Br-adsorbed Al(110) (θ = 6.7 Br/nm², initially adsorbate-free surface), 0.90 nm² surface cell | r²SCAN+rVV10 | mean Bader charge (added Br bonded to 2 Al): -0.81 e | mean Br-Al bond length (added Br bonded to 2 Al): 2.521 Å
hydroxylated MgO(111) with 13.1 bridging OH/nm², plus 2.2 adsorbed HF/nm², 0.92 nm² surface cell | r²SCAN+rVV10 (remark: a rebuilt layer, which a real surface needn't reach) | mean Bader charge (added F bonded to 3 Mg): -0.92 e | mean F-Mg bond length (added F bonded to 3 Mg): 2.018 Å
initially clean Si(100)-p(2×2) with buckled dimers after adsorption of 3.4 F atoms per nm², 1.18 nm² surface cell | r²SCAN+rVV10 | mean Bader charge (added F bonded to 1 Si): -0.88 e | mean F-Si bond length (added F bonded to 1 Si): 1.606 Å
H-covered diamond(100) at 4.0 H atoms/nm², starting from the clean (2×1) symmetric-dimer surface, 1.01 nm² surface cell | r²SCAN+rVV10 (remark: r2SCAN+rVV10's magnetism here may be an artefact) | mean Bader charge (added H bonded to 1 C): 0.03 e | mean H-C bond length (added H bonded to 1 C): 1.090 Å
otherwise clean (10-10) surface of β-Si3N4 at an adsorbed HF coverage of 3.0 nm⁻², 1.32 nm² surface cell | r²SCAN+rVV10 (remark: a rebuilt layer, which a real surface needn't reach) | mean Bader charge (added F bonded to 1 Si): -0.87 e | mean F-Si bond length (added F bonded to 1 Si): 1.585 Å
HF-adsorbed GaAs(110) (surface density 0.7 HF nm⁻², no preadsorbed species), 1.35 nm² surface cell | r²SCAN+rVV10 | mean Bader charge (added H bonded to 1 As): -0.20 e | mean H-As bond length (added H bonded to 1 As): 1.510 Å
initially bare TiN(100) with 8.4 N per nm² removed and 2 O put in place of each, 0.71 nm² surface cell | r²SCAN+rVV10 (remark: a rebuilt layer, which a real surface needn't reach) | mean Bader charge (added O bonded to 3 Ti): -1.25 e | mean O-Ti bond length (added O bonded to 3 Ti): 1.979 Å
initially bare AlN(10-10), after adsorbing 1.1 HF per nm², 0.93 nm² cell | r²SCAN+rVV10 | mean Bader charge (added H bonded to 1 N): 0.36 e | mean H-N bond length (added H bonded to 1 N): 1.022 Å
amorphous InGaZnO4 with 0.9 HF nm⁻² adsorbed on the clean surface, 1.16 nm² surface cell | r²SCAN+rVV10 (remark: one patch of a glass that a learned potential made) | mean Bader charge (added F bonded to 1 In and 1 Zn, with at least one of those over 0.6 Å above it): -0.79 e | mean F-In bond length (added F bonded to 1 In and 1 Zn, with at least one of those over 0.6 Å above it): 2.149 Å | mean F-Zn bond length (added F bonded to 1 In and 1 Zn, with at least one of those over 0.6 Å above it): 1.968 Å
surface-fluorinated wurtzite ZnO(0001) bearing 5.6 × 10¹⁴ bridging F/cm², after adsorption of 3.7 × 10¹⁴ HF molecules/cm², 1.08 nm² surface cell | r²SCAN+rVV10 (remark: a rebuilt layer, which a real surface needn't reach; the polar slab has an unscreened field) | mean Bader charge (added H bonded to 1 O): 0.58 e | mean H-O bond length (added H bonded to 1 O): 0.962 Å
RuAl(110) slab, initially bare, with H surface coverage of 16.0 atoms per square nanometre, 1.00 nm² surface cell | r²SCAN+rVV10 (remark: r2SCAN+rVV10's magnetism here may be an artefact) | mean Bader charge (added H bonded to 1 Al and 2 Ru): -0.42 e | mean H-Ru bond length (added H bonded to 1 Al and 2 Ru): 1.835 Å | mean H-Al bond length (added H bonded to 1 Al and 2 Ru): 1.932 Å
initially bare bixbyite Y2O3(111) surface at an adsorbed HF coverage of 0.5 nm⁻², 1.94 nm² surface cell | r²SCAN+rVV10 | mean Bader charge (added F bonded to 3 Y): -0.86 e | mean F-Y bond length (added F bonded to 3 Y): 2.499 Å
H-adsorbed Rh(111) (θ = 12.1 H/nm², initially adsorbate-free surface), 0.75 nm² surface cell | r²SCAN+rVV10 (remark: its electronic state is in doubt; r2SCAN+rVV10's magnetism here may be an artefact) | mean Bader charge (added H bonded to 3 Rh, in an fcc hollow): -0.16 e | mean H-Rh bond length (added H bonded to 3 Rh, in an fcc hollow): 1.832 Å
TiO2 (anatase) (101) surface, clean before treatment, with O loss of 1.7 atoms/nm² compensated by 2 Cl per lost O, 1.16 nm² surface cell | r²SCAN+rVV10 | mean Bader charge (added Cl bonded to 2 Ti): -0.59 e | mean Cl-Ti bond length (added Cl bonded to 2 Ti): 2.461 Å
fluorinated monoclinic HfO2(001), with 7.6 bridging F per nm², after adsorbing 0.9 HF per nm², 1.05 nm² cell | r²SCAN+rVV10 (remark: the starting surface has a lower form) | mean Bader charge (added H bonded to 1 O): 0.63 e | mean H-O bond length (added H bonded to 1 O): 0.965 Å
originally pristine α-quartz SiO2(0001) siloxane surface that has adsorbed 1.4 HCl per square nanometer, 1.44 nm² surface cell | r²SCAN+rVV10 (remark: a rebuilt layer, which a real surface needn't reach) | mean Bader charge (added Cl bonded to 1 Si): -0.78 e | mean Cl-Si bond length (added Cl bonded to 1 Si): 2.012 Å
Ge(100) slab with HBr uptake of 4.7 molecules per square nanometre, built from the bare p(2×2) surface with buckled dimers, 1.28 nm² surface cell | r²SCAN+rVV10 (remark: a rebuilt layer, which a real surface needn't reach) | mean Bader charge (added Br bonded to 1 Ge): -0.43 e | mean Br-Ge bond length (added Br bonded to 1 Ge): 2.319 Å
H-adsorbed Ir(100) (θ = 27.2 H/nm², initially adsorbate-free surface), 1.18 nm² surface cell | r²SCAN+rVV10 | mean Bader charge (added H bonded to 2 Ir): -0.06 e | mean H-Ir bond length (added H bonded to 2 Ir): 1.745 Å
rearranged hydroxyl-terminated (OH) hexagonal La2O3(0001) slab after HF adsorption at 6.7 molecules nm⁻², 1.20 nm² surface cell | r²SCAN+rVV10 (remark: a rebuilt layer, which a real surface needn't reach) | mean Bader charge (added H bonded to 1 O): 0.59 e | mean H-O bond length (added H bonded to 1 O): 0.985 Å
Si0.5Ge0.5(100)-(2×1), one H per dimer atom, with 3.3 H per nm² then replaced by I, 1.23 nm² surface cell | r²SCAN+rVV10 (remark: one random arrangement of the alloy) | mean Bader charge (added I bonded to 1 Ge): -0.33 e | mean I-Ge bond length (added I bonded to 1 Ge): 2.544 Å
initially bare (010) surface of α-MoO3 after O → 2 F exchange at 7.0 O sites per nm², 1.29 nm² surface cell | r²SCAN+rVV10 (remark: a rebuilt layer, which a real surface needn't reach; the slab may be too thin) | mean Bader charge (added F bonded to 1 Mo): -0.60 e | mean F-Mo bond length (added F bonded to 1 Mo): 1.864 Å
initially bare NiSi(010), in the setting Pnma, whose b is the shortest axis, after adsorbing 10.6 Br per nm², 1.13 nm² cell | r²SCAN+rVV10 (remark: a rebuilt layer, which a real surface needn't reach; the starting surface has a lower form) | mean Bader charge (added Br bonded to 1 Si): -0.66 e | mean Br-Si bond length (added Br bonded to 1 Si): 2.237 Å
hydroxylated rutile SnO2(110), with 4.7 terminal OH and 4.7 bridging OH per nm², after adsorbing 4.7 HCl per nm², 1.29 nm² surface cell | r²SCAN+rVV10 (remark: sensitive to the slab's thickness) | mean Bader charge (added Cl bonded to 1 Sn): -0.62 e | mean Cl-Sn bond length (added Cl bonded to 1 Sn): 2.411 Å
initially bare InP(110), after adsorbing 4.1 H per nm², 1.47 nm² cell | r²SCAN+rVV10 | mean Bader charge (added H bonded to 1 P): -0.50 e | mean H-P bond length (added H bonded to 1 P): 1.417 Å